Calculated properties

formula  space group  method  remark  mixing enthalpy with respect to C2/c Na4B2O5 and C2/c Li4B2O5 [meV atom⁻¹]
NaLi7B4O10  P1  r²SCAN  doubtful: it includes the strain energy of another functional's geometry  13.29